DFT results

## orthorhombic ordered TbGe0.5Si0.5 [Amm2], wavelength: 633, thickness: 10
GGA-PBEsol results
minimum plasma frequency over polarization directions: 1.99 eV
middle principal plasma frequency normalised by the highest: 0.54
reflectance at 633 nm: 46 %
localized surface plasmon resonance quality factor −ε<sub>1</sub>/ε<sub>2</sub> at 633 nm: 0.00
color coordinate L*: 73
redness (a*): 2

## S<sub>6</sub>Sc<sub>5</sub> [C2/m], wavelength: 633, thickness: 10
GGA-PBEsol results
minimum plasma frequency over polarization directions: 4.00 eV
middle principal plasma frequency normalised by the highest: 0.87
width of the transparency window above the lowest plasmon: 0.22 eV
reflectance at 633 nm: 7 %
localized surface plasmon resonance quality factor −ε<sub>1</sub>/ε<sub>2</sub> at 633 nm: 0.00
color coordinate L*: 44

## GeLiMgPt [F-43m], wavelength: 633, thickness: 10
GGA-PBEsol results
minimum plasma frequency over polarization directions: 6.27 eV
middle principal plasma frequency normalised by the highest: 1
width of the transparency window above the lowest plasmon: 0.00 eV
reflectance at 633 nm: 22 %
localized surface plasmon resonance quality factor −ε<sub>1</sub>/ε<sub>2</sub> at 633 nm: 0.00
color coordinate L*: 58

## LiTe<sub>4</sub>Y<sub>3</sub> [I4/mmm], wavelength: 633, thickness: 10
GGA-PBEsol results
minimum plasma frequency over polarization directions: 2.78 eV
middle principal plasma frequency normalised by the highest: 1
width of the transparency window above the lowest plasmon: 0.00 eV
reflectance at 633 nm: 23 %
localized surface plasmon resonance quality factor −ε<sub>1</sub>/ε<sub>2</sub> at 633 nm: 0.00
color coordinate L*: 56

## ISe<sub>4</sub>Sn<sub>4</sub> [I4/m]
r²SCAN+rVV10 results
minimum plasma frequency over polarization directions: 1.74 eV
middle principal plasma frequency normalised by the highest: 0.38
flat-surface solar absorptance: 55 %
T<sub>vis</sub> (daylight, 10 nm thick film): 19 %
localized surface plasmon resonance quality factor −ε<sub>1</sub>/ε<sub>2</sub> at 633 nm: 0.00
reflectance at 633 nm: 50 %

## BaZr4S8 [R-3m]
r²SCAN results
minimum plasma frequency over polarization directions: 0.64 eV
middle principal plasma frequency normalised by the highest: 1
flat-surface solar absorptance: 69 %
T<sub>vis</sub> (daylight, 10 nm thick film): 78 %
localized surface plasmon resonance quality factor −ε<sub>1</sub>/ε<sub>2</sub> at 633 nm: 0.00
reflectance at 633 nm: 17 %

## C<sub>2</sub>HfNb [R-3m], wavelength: 633, thickness: 10
r²SCAN results
minimum plasma frequency over polarization directions: 5.78 eV
middle principal plasma frequency normalised by the highest: 0.97
reflectance at 633 nm: 28 %
localized surface plasmon resonance quality factor −ε<sub>1</sub>/ε<sub>2</sub> at 633 nm: 0.00
color coordinate L*: 61
redness (a*): 3

## La2Bi2O7 [Fd-3m]
r²SCAN results
minimum plasma frequency over polarization directions: 1.74 eV
middle principal plasma frequency normalised by the highest: 1
flat-surface solar absorptance: 80 %
T<sub>vis</sub> (daylight, 10 nm thick film): 85 %
localized surface plasmon resonance quality factor −ε<sub>1</sub>/ε<sub>2</sub> at 633 nm: 0.00
reflectance at 633 nm: 15 %

## V3Sn [Cmcm], wavelength: 555, thickness: 200
GGA-PBEsol results
minimum plasma frequency over polarization directions: 2.01 eV
middle principal plasma frequency normalised by the highest: 0.72
reflectance at 555 nm: 55 %
localized surface plasmon resonance quality factor −ε<sub>1</sub>/ε<sub>2</sub> at 555 nm: 0.00
color coordinate L*: 79
redness (a*): 1

## Hf<sub>5</sub>N<sub>6</sub>Nb [C2/m]
r²SCAN results
minimum plasma frequency over polarization directions: 5.44 eV
middle principal plasma frequency normalised by the highest: 0.85
flat-surface solar absorptance: 20 %
T<sub>vis</sub> (daylight, 200 nm thick film): 0.00 %
localized surface plasmon resonance quality factor −ε<sub>1</sub>/ε<sub>2</sub> at 555 nm: 2.28
reflectance at 555 nm: 82 %

## Heusler Co<sub>2</sub>MnSb
r²SCAN results
minimum plasma frequency over polarization directions: 5.23 eV
middle principal plasma frequency normalised by the highest: 1
flat-surface solar absorptance: 49 %
T<sub>vis</sub> (daylight, 10 nm thick film): 22 %
localized surface plasmon resonance quality factor −ε<sub>1</sub>/ε<sub>2</sub> at 633 nm: 0.00
reflectance at 633 nm: 41 %

## Ho5NiPb3 [P63/mcm], wavelength: 300, thickness: 10
GGA-PBEsol results
minimum plasma frequency over polarization directions: 1.86 eV
middle principal plasma frequency normalised by the highest: 0.60
reflectance at 300 nm: 45 %
localized surface plasmon resonance quality factor −ε<sub>1</sub>/ε<sub>2</sub> at 300 nm: 0.04
color coordinate L*: 75
redness (a*): -1

## ScTe<sub>4</sub>Y<sub>2</sub> [C2/m]
r²SCAN results
minimum plasma frequency over polarization directions: 2.38 eV
middle principal plasma frequency normalised by the highest: 0.87
flat-surface solar absorptance: 70 %
T<sub>vis</sub> (daylight, 200 nm thick film): 3 %
localized surface plasmon resonance quality factor −ε<sub>1</sub>/ε<sub>2</sub> at 555 nm: 0.00
reflectance at 555 nm: 30 %

## Ga<sub>2</sub>NSc<sub>6</sub> [Fm-3m]
r²SCAN results
minimum plasma frequency over polarization directions: 2.61 eV
middle principal plasma frequency normalised by the highest: 1
flat-surface solar absorptance: 49 %
T<sub>vis</sub> (daylight, 10 nm thick film): 34 %
localized surface plasmon resonance quality factor −ε<sub>1</sub>/ε<sub>2</sub> at 633 nm: 0.23
reflectance at 633 nm: 56 %

## ORb<sub>3</sub> [P6<sub>3</sub>/mcm]
r²SCAN results
minimum plasma frequency over polarization directions: 1.70 eV
middle principal plasma frequency normalised by the highest: 0.72
flat-surface solar absorptance: 75 %
T<sub>vis</sub> (daylight, 10 nm thick film): 88 %
localized surface plasmon resonance quality factor −ε<sub>1</sub>/ε<sub>2</sub> at 633 nm: 0.00
reflectance at 633 nm: 15 %

## Sr3Rh2O7 [Ccce]
r²SCAN results
minimum plasma frequency over polarization directions: 0.25 eV
middle principal plasma frequency normalised by the highest: 0.98
flat-surface solar absorptance: 68 %
T<sub>vis</sub> (daylight, 10 nm thick film): 55 %
localized surface plasmon resonance quality factor −ε<sub>1</sub>/ε<sub>2</sub> at 633 nm: 0.00
reflectance at 633 nm: 36 %

## La2InSb4 [P-4m2], wavelength: 555, thickness: 200
GGA-PBEsol results
minimum plasma frequency over polarization directions: 1.72 eV
middle principal plasma frequency normalised by the highest: 1
reflectance at 555 nm: 52 %
localized surface plasmon resonance quality factor −ε<sub>1</sub>/ε<sub>2</sub> at 555 nm: 0.00
color coordinate L*: 77.3
redness (a*): -3

## La2YIr [Pnma], wavelength: 633, thickness: 10
GGA-PBEsol results
minimum plasma frequency over polarization directions: 2.09 eV
middle principal plasma frequency normalised by the highest: 0.98
reflectance at 633 nm: 60 %
localized surface plasmon resonance quality factor −ε<sub>1</sub>/ε<sub>2</sub> at 633 nm: 0.35
color coordinate L*: 79
redness (a*): 4

## CaIrMg<sub>4</sub> [Pmma], wavelength: 633, thickness: 10
GGA-PBEsol results
minimum plasma frequency over polarization directions: 2.82 eV
middle principal plasma frequency normalised by the highest: 0.96
reflectance at 633 nm: 65 %
localized surface plasmon resonance quality factor −ε<sub>1</sub>/ε<sub>2</sub> at 633 nm: 0.86
color coordinate L*: 80
redness (a*): 5

## Cu<sub>3</sub>K<sub>2</sub>S<sub>5</sub>U [Cmcm]
r²SCAN+rVV10 results
minimum plasma frequency over polarization directions: 0.05 eV
middle principal plasma frequency normalised by the highest: 0.04
flat-surface solar absorptance: 77 %
T<sub>vis</sub> (daylight, 10 nm thick film): 64 %
localized surface plasmon resonance quality factor −ε<sub>1</sub>/ε<sub>2</sub> at 633 nm: 0.00
reflectance at 633 nm: 25 %

## Hf<sub>5</sub>N<sub>8</sub>Sc<sub>3</sub> [R-3m]
r²SCAN results
minimum plasma frequency over polarization directions: 6.83 eV
middle principal plasma frequency normalised by the highest: 1
flat-surface solar absorptance: 17 %
T<sub>vis</sub> (daylight, 10 nm thick film): 83 %
localized surface plasmon resonance quality factor −ε<sub>1</sub>/ε<sub>2</sub> at 633 nm: 9.11
reflectance at 633 nm: 94 %

## Ga<sub>5</sub>MgO<sub>8</sub> [F-43m]
r²SCAN results
minimum plasma frequency over polarization directions: 2.84 eV
middle principal plasma frequency normalised by the highest: 1
flat-surface solar absorptance: 73 %
T<sub>vis</sub> (daylight, 10 nm thick film): 91 %
localized surface plasmon resonance quality factor −ε<sub>1</sub>/ε<sub>2</sub> at 633 nm: 0.01
reflectance at 633 nm: 20 %

## Ge<sub>4</sub>Sc<sub>3</sub> [Cmcm], wavelength: 633, thickness: 10
GGA-PBEsol results
minimum plasma frequency over polarization directions: 2.65 eV
middle principal plasma frequency normalised by the highest: 0.90
reflectance at 633 nm: 53 %
localized surface plasmon resonance quality factor −ε<sub>1</sub>/ε<sub>2</sub> at 633 nm: 0.00
color coordinate L*: 77
redness (a*): 1

## 2H-tantalum disulfide, wavelength: 500, thickness: 10
r²SCAN results
minimum plasma frequency over polarization directions: 1.21 eV
middle principal plasma frequency normalised by the highest: 1
width of the transparency window above the lowest plasmon: 0.73 eV
reflectance at 500 nm: 23 %
localized surface plasmon resonance quality factor −ε<sub>1</sub>/ε<sub>2</sub> at 500 nm: 0.00
color coordinate L*: 55

## Ba<sub>2</sub>NaO [Cmme]
r²SCAN results
minimum plasma frequency over polarization directions: 2.09 eV
middle principal plasma frequency normalised by the highest: 0.90
flat-surface solar absorptance: 47 %
T<sub>vis</sub> (daylight, 10 nm thick film): 80 %
localized surface plasmon resonance quality factor −ε<sub>1</sub>/ε<sub>2</sub> at 633 nm: 1.24
reflectance at 633 nm: 59 %

## GaSe<sub>4</sub>Ta<sub>4</sub>Te<sub>4</sub> [F-43m], wavelength: 633, thickness: 10
r²SCAN+rVV10 results
minimum plasma frequency over polarization directions: 0.62 eV
middle principal plasma frequency normalised by the highest: 1
width of the transparency window above the lowest plasmon: 0.00 eV
reflectance at 633 nm: 33 %
localized surface plasmon resonance quality factor −ε<sub>1</sub>/ε<sub>2</sub> at 633 nm: 0.00
color coordinate L*: 64

## Hf<sub>3</sub>NaS<sub>6</sub> [C2/m], wavelength: 633, thickness: 10
r²SCAN+rVV10 results
minimum plasma frequency over polarization directions: 0.89 eV
middle principal plasma frequency normalised by the highest: 0.99
width of the transparency window above the lowest plasmon: 1.27 eV
reflectance at 633 nm: 18 %
localized surface plasmon resonance quality factor −ε<sub>1</sub>/ε<sub>2</sub> at 633 nm: 0.00
color coordinate L*: 54

## TiNbO4 [Cmmm], wavelength: 633, thickness: 10
GGA-PBEsol results
minimum plasma frequency over polarization directions: 3.03 eV
middle principal plasma frequency normalised by the highest: 0.79
width of the transparency window above the lowest plasmon: 1.30 eV
reflectance at 633 nm: 7 %
localized surface plasmon resonance quality factor −ε<sub>1</sub>/ε<sub>2</sub> at 633 nm: 0.00
color coordinate L*: 41

## MgCuSn [F-43m], wavelength: 633, thickness: 10
GGA-PBEsol results
minimum plasma frequency over polarization directions: 7.06 eV
middle principal plasma frequency normalised by the highest: 1
width of the transparency window above the lowest plasmon: 0.00 eV
reflectance at 633 nm: 20 %
localized surface plasmon resonance quality factor −ε<sub>1</sub>/ε<sub>2</sub> at 633 nm: 0.00
color coordinate L*: 68

## TaMoSe4 [P-6m2]
r²SCAN results
minimum plasma frequency over polarization directions: 0.63 eV
middle principal plasma frequency normalised by the highest: 1
flat-surface solar absorptance: 65 %
T<sub>vis</sub> (daylight, 10 nm thick film): 40 %
localized surface plasmon resonance quality factor −ε<sub>1</sub>/ε<sub>2</sub> at 633 nm: 0.00
reflectance at 633 nm: 34 %

## Ba3Ta4O12 [Im-3m], wavelength: 633, thickness: 10
GGA-PBEsol results
minimum plasma frequency over polarization directions: 3.78 eV
middle principal plasma frequency normalised by the highest: 1
width of the transparency window above the lowest plasmon: 2.31 eV
reflectance at 633 nm: 1 %
localized surface plasmon resonance quality factor −ε<sub>1</sub>/ε<sub>2</sub> at 633 nm: 0.00
color coordinate L*: 22

## In<sub>2</sub>O<sub>2</sub>Y<sub>5</sub> [Imma], wavelength: 633, thickness: 10
r²SCAN results
minimum plasma frequency over polarization directions: 1.61 eV
middle principal plasma frequency normalised by the highest: 0.69
reflectance at 633 nm: 49 %
localized surface plasmon resonance quality factor −ε<sub>1</sub>/ε<sub>2</sub> at 633 nm: 0.00
color coordinate L*: 73
redness (a*): 1